- monoclinic HfO2 (P21/c), La on Hf's site next to W on Hf's site, charge +2, spin 1/2, about C1 symmetry, nucleus: O with 1 O at 2.09 Å and 4 Hf at 2.19 to 2.56 Å, with the most spin: HSE06 hybrid DFT site-projected net spin of p character (PAW sphere) 0.432 electrons
- alpha-Al<sub>2</sub>O<sub>3</sub>, nearest-neighbor v<sub>Al</sub>–Zn<sub>Al</sub> pair, charge -2, spin 1, about C1 symmetry, nucleus: O with 4 Al at 1.85 to 2.08 Å, 2.29 Å from the atom with the most spin: HSE06 hybrid DFT site-projected net spin of p character (PAW sphere) 0.115 electrons
- monoclinic ZrO<sub>2</sub>, nearest-neighbor N<sub>O</sub>–N<sub>O</sub> pair, charge -1, spin 1/2, on the O site with 4 Zr at a mean 2.21 Å and the O site with 4 Zr at a mean 2.21 Å, about Ci symmetry, nucleus: N with 4 Zr at 2.12 to 2.27 Å, part of the defect and with the most spin, mean of 2 alike: HSE06 hybrid DFT (remark: this charge is never the stable one) site-projected net spin of p character (PAW sphere) 0.288 electrons